Calculated properties

wurtzite AlN alloyed with Mg and Hf at 8.33% and 8.33% of the cation sites, respectively, (0001) film at -3% biaxial strain, one quasi-random Al40Mg4Hf4N48 cell, uniform polarization reversal through the layered hexagonal structure / HSE06 on r2SCAN+rVV10 geometries / calculated E_gap (at the transition state): 3.23 eV
ZnO in the flat-layer P6_3/mmc-type hexagonal structure (planarity imposed), cation sites 4.17% occupied by Sn and 4.17% vacant for charge neutrality, stress-free, one quasi-random Zn44Sn2O48 cell / GGA-PBEsol (remark: the same calculation in HSE06 missed its lab check) / calculated E_gap (counting any defect levels): 0.76 eV
rutile TiO2 with 1 P for Ti and 1 N for O in 16 formula units, lowest arrangement found, stress-free, space group Cm / GGA-PBEsol (remark: not checked against measurements; the rutile cell is partly reconstructed; the rutile cell can't hold a distortion that may lower it) / calculated E_gap: 1.96 eV
CaTiO3 in the perovskite structure with 1 Na and 1 F substituting for Ca and O, respectively, per 8 f.u., lowest arrangement found, stress-free, space group Pm / HSE06 on r2SCAN+rVV10 geometries (remark: not checked against measurements) / calculated E_gap: 4.00 eV
perovskite-phase BaZrO3 with 1 lanthanum and 1 lithium co-substituted for barium in every 8 formula units, lowest arrangement found, stress-free, space group Pm / HSE06 on r2SCAN+rVV10 geometries (remark: not checked against measurements) / calculated E_gap: 4.93 eV
vacuum-separated Hf0.5Zr0.5O2 (001) slab containing 6 cation planes and constructed from the non-centrosymmetric orthorhombic structure (space group Pca2_1), polar axis c, Hf and Zr in alternate planes, with 1 × (O replaced by 2 Cl) on each face per 26 Å² cell, faces named by its polarization as cut / HSE06 on r2SCAN+rVV10 geometries (remark: not checked against measurements; the film left that phase as it relaxed, and what it became depends on the search; the k-mesh can miss a band edge) / calculated E_gap (counting any surface states): 4.71 eV
aluminum-doped ZrO2 in the polar Pca2_1 phase, Al on 12.5% of cation sites with compensating V_O on 3.12% of O sites, (111) film at +2% biaxial strain, one quasi-random Zr28Al4O62 cell / HSE06 on r2SCAN+rVV10 geometries (remark: not checked against measurements; the polar phase is strongly distorted) / calculated E_gap (counting any defect levels): 5.39 eV
rock salt ZnO with Hf on 4.17% of the cation sites and compensating vacancies on 4.17% of the cation sites, stress-free, one quasi-random Zn44Hf2O48 cell / LDA (remark: the same calculation in HSE06 missed its lab check) / calculated E_gap (counting any defect levels): 1.17 eV
In/Gd co-doped zinc-blende AlN (4.17% In and 4.17% Gd, as fractions of cation sites), stress-free, one quasi-random Al44In2Gd2N48 cell / HSE06 on r2SCAN+rVV10 geometries (remark: this method missed its lab check; 4f levels left out) / calculated E_gap (counting any defect levels): 4.27 eV
tetragonal (P42/nmc) Hf0.5Zr0.5O2, clamped to the polar phase's (101) plane at -2% biaxial strain, in its own lowest orientation, one quasi-random Hf16Zr16O64 cell / HSE06 on r2SCAN+rVV10 geometries (remark: not checked against measurements) / calculated E_gap: 5.97 eV
gadolinium-doped Hf0.5Zr0.5O2 in the polar Pca2_1 phase, Gd on 12.5% of cation sites with compensating V_O on 3.12% of O sites, (001) film at +2% biaxial strain, one quasi-random Hf14Zr14Gd4O62 cell / HSE06 on r2SCAN+rVV10 geometries (remark: not checked against measurements; 4f levels left out) / calculated E_gap (counting any defect levels): 5.22 eV
wurtzite-type ZnO with cadmium substituted on 25% of the cation sites, (0001) film at -1% biaxial strain, one quasi-random Zn36Cd12O48 cell, lowest unconstrained path found for polarization reversal in 48 formula units / HSE06 on r2SCAN+rVV10 geometries / calculated E_gap (at the transition state): 1.99 eV
Mg,Nb-codoped polar orthorhombic ZrO2 (Pca2₁) with 6.25% Mg and 12.5% Nb on the cation sites, stress-free, one quasi-random Zr26Nb4Mg2O64 cell, uniform polarization reversal with the polar and spacer layers swapping roles / HSE06 on r2SCAN+rVV10 geometries (remark: the band's highest image may be no saddle; another path to the same state is lower) / calculated E_gap (at the transition state): 4.92 eV
Sn-doped polar orthorhombic HfO2 (Pca2₁) with Sn on 6.25% of cation sites, (001) film at 0% biaxial strain, one quasi-random Hf30Sn2O64 cell, lowest unconstrained path found for polarization reversal in 32 formula units / HSE06 on r2SCAN+rVV10 geometries / calculated E_gap (at the transition state): 5.54 eV
wurtzite AlN alloyed with Ca and Ti at 8.33% and 8.33% of the cation sites, respectively, (0001) film at +2% biaxial strain, one quasi-random Al40Ca4Ti4N48 cell, lowest unconstrained path found for polarization reversal in 48 formula units / HSE06 on r2SCAN+rVV10 geometries / calculated E_gap (at the transition state): 2.98 eV
perovskite BaTiO3 with 1 Cd for Ba in 8 formula units, stress-free, space group Cm / r2SCAN+rVV10 (remark: not checked against measurements; functionals give different space groups) / calculated E_gap: 2.26 eV
Mg+V co-substituted rocksalt AlN (cation-site fractions: 25% Mg, 12.5% V), stress-free, one quasi-random Al30Mg12V6N48 cell / r²SCAN (remark: the same calculation in HSE06 missed its lab check) / calculated E_gap (counting any defect levels): 0.93 eV
(P, Li) co-doped anatase TiO2 (3 P_Ti + 1 Li_Ti in 16 f.u.), lowest arrangement found, stress-free, space group P1 / DD-PBE0 on r2SCAN+rVV10 geometries (remark: not checked against measurements) / calculated E_gap: 4.36 eV
polar orthorhombic (Pca21) ZrO2 with Ti on 12.5% of the cation sites, (111) film at +2% biaxial strain, one quasi-random Zr28Ti4O64 cell, lowest unconstrained path found for polarization reversal in 32 formula units / HSE06 on r2SCAN+rVV10 geometries (remark: the polar phase is strongly distorted) / calculated E_gap (at the transition state): 4.82 eV
non-polar orthorhombic (Pbcn) Hf0.75Zr0.25O2 with Ca on 3.12% of the cation sites and compensating vacancies on 1.56% of the O sites, stress-free, one quasi-random Hf23Zr8CaO63 cell / HSE06 on r2SCAN+rVV10 geometries (remark: not checked against measurements) / calculated E_gap (counting any defect levels): 5.26 eV
180° domain wall on the (110) plane of Pca2_1 Zr0.75Hf0.25O2, with the tetragonal pattern kept and the polar layers shifted by half a cell, cations ordered with one Hf in each 12-atom cell / r2SCAN+rVV10 (remark: not checked against measurements) / calculated E_gap (of a single domain, on the supercell's k-mesh): 4.48 eV / calculated E_gap (with the walls, on the supercell's k-mesh): 4.40 eV / ΔE_v (relative to single domain): 0.07 eV / conduction band edge relative to a single domain's: -0.01 eV
AlN with dual cation substitution by Mg (6.25%) and Mo (2.08%) in the layered-hexagonal (h-BN-type) phase, layers held planar, stress-free, one quasi-random Al44Mg3MoN48 cell / HSE06 on r2SCAN+rVV10 geometries (remark: this method missed its lab check) / calculated E_gap (counting any defect levels): 1.42 eV
monoclinic (P21/c) HfO2 with Y on 6.25% of the cation sites and compensating vacancies on 1.56% of the O sites, clamped to the polar phase's (001) plane at 0% biaxial strain, in its own lowest orientation, one quasi-random Hf30Y2O63 cell / r²SCAN (remark: not checked against measurements) / calculated E_gap (counting any defect levels): 4.11 eV
tetragonal (P42/nmc) Hf0.5Zr0.5O2 co-doped with Al on 6.25% and Ti on 3.12% of the cation sites, with compensating vacancies on 1.56% of the O sites, stress-free, one quasi-random Zr15Hf14Al2TiO63 cell / HSE (remark: not checked against measurements; the tetragonal cell is distorted, and is tetragonal only on average) / calculated E_gap (counting any defect levels): 5.00 eV
perovskite-phase SrZrO3 with 1 bismuth and 1 lithium co-substituted for strontium in every 8 formula units, lowest arrangement found, stress-free, space group Pm / HSE06 on r2SCAN+rVV10 geometries (remark: not checked against measurements) / calculated E_gap: 5.11 eV
La,Ta-codoped polar orthorhombic Hf0.5Zr0.5O2 (Pca2₁) with 6.25% La and 6.25% Ta on the cation sites, (001) film at +2% biaxial strain, one quasi-random Hf14Zr14La2Ta2O64 cell / HSE06 on r2SCAN+rVV10 geometries (remark: not checked against measurements) / calculated E_gap (counting any defect levels): 5.29 eV
gadolinium-doped Hf0.75Zr0.25O2 in the polar Pca2_1 phase, Gd on 12.5% of cation sites with compensating V_O on 3.12% of O sites, stress-free, one quasi-random Hf21Zr7Gd4O62 cell / HSE (remark: not checked against measurements; 4f levels left out) / calculated E_gap (counting any defect levels): 5.40 eV
ferroelectric orthorhombic (Pca2_1) ZrO2 with 3.12% uncompensated oxygen vacancies (per O site), (001) film at 0% biaxial strain, Zr32O62 cell, uniform polarization reversal with oxygen crossing the cation planes, through Pbcm / HSE06 on r2SCAN+rVV10 geometries / calculated E_gap (at the transition state): 2.51 eV
monoclinic (P21/c) ZrO2 with Ba on 3.12% of the cation sites and W on 3.12% of the cation sites, stress-free, one quasi-random Zr30BaWO64 cell / r²SCAN (remark: not checked against measurements) / calculated E_gap (counting any defect levels): 2.53 eV
wurtzite AlN alloyed with Mg and Zr at 16.7% and 16.7% of the cation sites, respectively, (0001) film at +3% biaxial strain, one quasi-random Al32Mg8Zr8N48 cell, lowest unconstrained path found for polarization reversal in 48 formula units / HSE06 on r2SCAN+rVV10 geometries / calculated E_gap (at the transition state): 2.84 eV
Ti-doped polar orthorhombic Hf0.5Zr0.5O2 (Pca2₁) with Ti on 12.5% of cation sites, clamped to the polar phase's (111) plane at 0% biaxial strain, in its own lowest orientation, one quasi-random Hf14Zr14Ti4O64 cell / HSE06 on r2SCAN+rVV10 geometries (remark: not checked against measurements) / calculated E_gap (counting any defect levels): 4.61 eV
zinc blende Zn0.67Mg0.33O:Se with Se on 2.08% of anion sites, stress-free, one quasi-random Zn32Mg16O47Se cell / HSE06 on r2SCAN+rVV10 geometries (remark: this method missed its lab check) / calculated E_gap (counting any defect levels): 2.70 eV